Calculated properties

compound, symmetry, system, functional, remark, result
Pb2CaSbBr2Cl, P4/mmm, -, PET-OMAD-S (machine-learned potential), -, lowest optical phonon at the zone centre (negative if imaginary) 19.78 cm⁻¹
ordered Ba0.5Sr0.5Zn2, Imm2, -, PET-OMat-S (machine-learned potential), doubtful: it relaxed to a cell whose proportions differ from the given one's by over 8%, lowest optical phonon at the zone centre (negative if imaginary) 36.14 cm⁻¹
Hf3TiCN3, I4mm, -, PET-OMat-S (machine-learned potential), -, lowest optical phonon at the zone centre (negative if imaginary) 129.1 cm⁻¹
rhombohedral molybdenum disulphide, -, "+3% uniaxial strain along [11-20], other dimensions held", rev-vdW-DF2, -, lowest optical phonon at the zone centre (negative if imaginary) 274.1 cm⁻¹
Ag3NbS2TeSe, Cm, +2% biaxial strain in the (001) plane, r2SCAN meta-GGA, -, lowest optical phonon at the zone centre (negative if imaginary) 40.20 cm⁻¹; mean electronic relative permittivity 5.246; long-wavelength refractive index (mean over directions) 2.291
Nb8V, I4/mmm, -, SevenNet-0 (machine-learned potential), -, lowest optical phonon at the zone centre (negative if imaginary) 70.43 cm⁻¹
InAl3P3Sb, P3m1, -, r2SCAN meta-GGA, -, lowest optical phonon at the zone centre (negative if imaginary) 50.98 cm⁻¹
HfZrCN, Pmma, -, PET-MAD-S 1.6 (machine-learned potential), -, lowest optical phonon at the zone centre (negative if imaginary) 136.2 cm⁻¹